aminated monoclinic HfO$_{2}$(001) (bridging NH$_{2}$: 3.8 nm⁻², bridging OH: 3.8 nm⁻²), surface Hf atom (bonded to 5 O and N, and to N of the adsorbate; 1.2 Å below the adsorbate-free surface's top heavy atom) beside intact adsorbed N2H4, at a coverage of 0.95/nm² by r²SCAN ΔSCF on r²SCAN+rVV10 geometries (remark: its lab check passed, but had no case like this; the surface is metastable, as it has a lower form; its calibration, in a metal, may not carry over; less sure for a transition metal in a compound) => BE(Hf 4f7/2) relative to E$_{vac}$ of the surface prior to adsorption (single-line experimental calibration) 20.61 eV
Mg on Hf's site near the interface of amorphous HfO2 on amorphous InGaZn4O7, 0.7 Å into the amorphous HfO2 from interface 1, at a site bonded to 5 O, Fermi level at the VBM of amorphous InGaZn4O7, against hcp Mg and hcp Hf by r²SCAN (remark: one site in one model; not converged with the cell's size; not checked against measurements) => E^f (q = +2) 4.82 eV, E^f (q = -2) 7.37 eV
elementary step MoBr$_{4}$* → MoBr$_{3}$* + Br* on Si-terminated MoSi$_{2}$(10-11) (hexagonal phase) by optB88-vdW//rev-vdW-DF2 (remark: this method puts whole depositions too far uphill; the surface itself rearranges) => reaction energy E$_{rxn}$, non-interacting separate adsorbates -0.63 eV
quartz (silicon(IV) oxide) (P3$_{2}$21, trigonal), (Mg$_{Si}$ + P$_{Si}$) complex, spin state with total moment 0 μB for defect charge +1 and 1 μB for defect charge 0, metastable form of the defect at charge 0 by r²SCAN (remark: it has rearranged away from the named sites; the spin is unsure; one charge would lose its carrier to a band; from an extrapolated curve; such values missed their lab check) => reorganisation energy λ for q = +1, starting at the q = 0 equilibrium geometry 0.56 eV
excess Ag atom in non-crystalline Zr$_{2}$Al$_{2}$O$_{7}$, charge state 0, averaged over the lowest-energy site in each cell by DD-PBE0 on r²SCAN geometries (remark: not checked against measurements; a learned potential made the glass; charge or spin leaves the guest in some cells) => solution energy relative to an isolated Ag atom 0.85 eV
amorphous In-Zn oxide (In:Zn = 1:5), O atom (bonded to 1 In and 3 Zn at 1.95 to 2.21 Å), defect-free, quenched sample 4 by r²SCAN (remark: such values missed their lab check; a learned potential made the glass) => ¹⁷O NMR quadrupolar coupling parameter C_Q 2.78 MHz, EFG asymmetry parameter η 0.22
adsorbate-free wurtzite-type ZnO(10-10), etch step SF4(g) → F (on 2 Zn) + SF3 (on 1 O) (SF4 breaking its S-F bond), 1.34 nm² slab model by r²SCAN+rVV10 (remark: not checked against measurements; a barrierless path may exist; the path starts from an adduct; the saddle covers only a later part of the step) => ΔE‡ relative to the adsorbed reactants 0.07 eV, E$_{TS}$ (relative to separated reactants) -1.43 eV
diamond cubic elemental silicon (Fd-3m, cubic), (In$_{Si}$ + O$_{i}$) complex, spin magnetic moments of 1 and 0 μB in charge states 0 and -1, respectively by DD-r²SCAN (remark: the pair isn't bound at some charges) => total mass-weighted distortion ΔQ (0/-1) 4.60 amu^½ Å, maximum atomic displacement between charge states 0 and -1 0.89 Å
a-InGaZnO$_{4}$ at a low density of 5.53 g/cm³, O atom (bonded to 1 In and 3 Zn; 3.16 Å from the defect) at interstitial H (charge +1; as a hydroxyl; nearest metals Ga at 2.3 Å, Zn at 2.4 Å, Zn at 2.5 Å, Zn at 2.5 Å and Ga at 2.9 Å) by r²SCAN (remark: such values missed their lab check; a learned potential made the glass) => ¹⁷O NMR quadrupolar coupling parameter C_Q 3.24 MHz, EFG asymmetry parameter η 0.86
elementary step Si$_{3}$H$_{8}$* → SiH$_{3}$SiH$_{2}$SiH$_{2}$* + H* on NiSi(111) (Ni/Si termination, PF$_{3}$ precoverage 2.6 nm⁻²), lateral cell area: 1.16 nm² by harmonic transition-state theory on rev-vdW-DF2 (remark: this method missed its lab check on clean surfaces' barriers; an adsorbed state may be short-lived) => log10 of the forward rate coefficient in s⁻¹ at 200 °C 10.9, log10 of the forward rate coefficient in s⁻¹ at 300 °C 11.2, log10 of the forward rate coefficient in s⁻¹ at 400 °C 11.4
IrAl intermetallic (Pm-3m, cubic), vacancy-assisted tin migration, on the Al sublattice, in a pair with one Al vacancy by r²SCAN => Bader atomic charge of tin in the transition-state configuration 1.02 e, Sn magnetic moment at the saddle point 0 μ_B, V$_{rel}$ (saddle point) 8.7 Å³, closest Sn-Ir contact in the saddle-point configuration 2.63 Å, closest Sn-Al contact in the saddle-point configuration 2.88 Å
HfSiO4 (I41/amd), Al on Si's site next to Al on Si's site, in its lowest form at each charge by HSE06 (remark: not checked against measurements) => lowest principal value of the force dipole tensor at defect charge q = 0 (positive when it dilates the crystal) 5.8 eV, intermediate principal elastic dipole component, charge 0 (sign convention: positive = expansive) 11.8 eV, maximum eigenvalue of the elastic dipole tensor P$_{ij}$ for q = 0 (positive = expansive) 24.6 eV
wurtzite aluminium nitride (P6$_{3}$mc, hexagonal), (O$_{N}$ + O$_{N}$) complex, charge +1, spin 1/2, about Cs symmetry, nucleus: Al with 3 N at 1.85 to 1.88 Å and 1 O at 1.87 Å, 3.21 Å from the atom with the most spin, mean of 2 alike by r²SCAN on HSE06 geometries (remark: this charge is never the stable one; the isotropic part lacks core polarization) => ²⁷Al isotropic hyperfine coupling constant 27.5 MHz, b(²⁷Al) = (A$_{∥}$ − A$_{iso}$)/2 1.73 MHz
elemental ruthenium (P6$_{3}$/mmc, hexagonal), cleavage along a (0001) plane doped with Se at Ru sites, Γ_Se = 3.95 nm⁻² (1 per 4 primitive 2D cells), cell charge q = 0, cleaved between atomic planes spaced by 2.13 Å by r²SCAN (remark: not checked against measurements) => change in unrelaxed cleavage energy per Se atom with respect to the pristine crystal -2.52 eV, ideal cleavage strength (rigid separation) 28.8 GPa, relative shift of the maximum traction from the pure-crystal value -27.3 %
excess Mo atom in non-crystalline Na$_{2}$Si$_{2}$O$_{5}$, charge: +2, configurational average over supercells by r²SCAN (remark: a learned potential made the glass) => Bader charge of molybdenum (Mo) at the beginning of the diffusion hop 1.40 e, total spin moment at the initial state (IS) of the hop 4 μ_B, distance from Mo to its nearest atom at the start of migration 2.09 Å, network deformation energy of the glass in the initial configuration of the diffusion hop 3.79 eV
bare β-Si$_{3}$N$_{4}$ (0001) surface, C atom (bonded to 3 H and C; 1.9 Å above the adsorbate-free surface's top heavy atom) of intact adsorbed Si(OEt)4, at a coverage of 0.67/nm² by r²SCAN ΔSCF on r²SCAN+rVV10 geometries (remark: its lab check passed, but had no case like this; the surface is metastable, as it has a lower form; partly dissociated, with a bond stretched by over 18%) => BE(C 1s) relative to E$_{vac}$ of the surface prior to adsorption (single-line experimental calibration) 291.01 eV
tantalum(III) nitride (P-62m, hexagonal), vacancy-assisted titanium migration, on the Ta sublattice, in a pair with one Ta vacancy by HSE06 on r²SCAN geometries (remark: not checked against measurements; a hybrid on so coarse a k-mesh is unreliable in a metal; activation energies built on it missed their lab check) => barrier to migration parallel to the (001) plane 4.01 eV
second transition structure along the aqueous reaction pathway for F⁻-mediated Si–O scission in SiO$_{2}$ modeled as a SiF$_{3}$-OSiH$_{3}$ cluster, 6 further explicit waters, etchant at 1 mol/L, associative path; at this point: Si-O forms by ωB97M-V/SMD//B3LYP-D4 => bond order (Wiberg) of the Si–O linkage to the departing fragment 0.65, central Si atomic charge (IAO) 2.03 e, charge of the departing O atom in the intrinsic atomic orbital basis -1.01 e, Wiberg index of the developing Si···O bond 0.05
a-MgAl$_{2}$O$_{4}$, one Kr atom, at one cell's bottleneck, in a ring of 4 Al, 1 Mg and 5 O atoms, centred 1.98 Å from the nearest atom of the undisturbed glass, closest contact Kr to O 2.49 Å by transition-state theory on r²SCAN+rVV10 (remark: not checked against measurements; a learned potential made the glass; bonds of the glass change; a lower path may be missing; uncertain by an order of magnitude or more; a real film may be far more permeable) => log_10 of the 25 °C dilute-gas permeability through that cell, expressed in mol s⁻¹ m⁻¹ Pa⁻¹ -134.1, log_10 of the 200 °C dilute-gas permeability through that cell, expressed in mol s⁻¹ m⁻¹ Pa⁻¹ -89.8, log_10 of the 400 °C dilute-gas permeability through that cell, expressed in mol s⁻¹ m⁻¹ Pa⁻¹ -67.4
amorphous mixed oxide of indium, gallium and zinc in the atomic proportions 4:1:1, O atom (bonded to 4 In; 3.96 Å from the defect) at interstitial H (charge -1; as a hydroxyl; nearest metals In at 2.6 Å, In at 2.7 Å, In at 2.7 Å, In at 2.7 Å and In at 2.7 Å) by r²SCAN (remark: such values missed their lab check; a learned potential made the glass; the structure isn't a minimum in HSE06; it may ionize in a larger cell; metals trap two of the electrons, and in HSE06 such forms are almost never as stable as charge +1; the sign means little, as η is near 1) => ¹⁷O NMR quadrupolar coupling parameter C_Q 2.87 MHz, EFG asymmetry parameter η 0.92
amorphous mixed oxide of indium, gallium and zinc in the atomic proportions 1:1:2, O atom (bonded to 1 In, 1 Ga and 1 Zn; 2.85 Å from the defect) at an O vacancy holding two H (charge 0; as two H on metals; the missing O was bonded to 1 Ga and 2 Zn; nearest metals Ga at 1.9 Å, Zn at 1.9 Å, Zn at 2.1 Å, Zn at 3.1 Å and Ga at 3.3 Å) by HSE06 on r²SCAN geometries (remark: such values missed their lab check; a learned potential made the glass) => ¹⁷O NMR quadrupolar coupling parameter C_Q 5.96 MHz
monoclinic zirconium(IV) oxide, As$_{O}$, O site with 3 Zr ligands, mean bond length 2.09 Å, net spin moment 1 μB when the charge is 0 and 0 μB when it is -1 by r²SCAN (remark: it has rearranged away from the named sites; one charge is never the lowest (negative U); such barriers missed their lab check, and real ones can be far lower) => classical e⁻ capture barrier (CCD curve crossing, q$_{initial}$ = 0) 0.15 eV, Marcus barrier for electron capture in charge state 0 0.14 eV
near-interface Si2O≡Si• center with added Cl in SiO$_{2}$/Si(001), z = 1.3 Å into Si, with z = 0 at interface 1 by r²SCAN (remark: one site in one model; the site was built around H, so may be tight; a lower structure may be missing; not checked against measurements) => energy gain on capture of a free Cl atom (positive if bound) without change of the charge state 0 4.40 eV, energy gained on binding a free chlorine atom when the Fermi level lies at the valence band maximum of silicon 4.40 eV, energy gained on binding a free chlorine atom when the Fermi level lies at silicon mid-gap 4.40 eV, chlorine binding energy referenced to the free atom for a Fermi level at the silicon conduction band edge (positive when bound) 4.40 eV
amorphous indium-zinc oxide (1:2 In:Zn), In atom (bonded to 6 O; 3.89 Å from the defect) at interstitial H (charge -1; as H on metal; nearest metals Zn at 1.6 Å, Zn at 1.7 Å, Zn at 3.2 Å, Zn at 3.2 Å and Zn at 3.2 Å) by LAK on r²SCAN geometries (remark: such values missed their lab check, which had only other elements; a learned potential made the glass; usually not the lowest form at this charge) => indium-115 quadrupolar coupling C_Q 171 MHz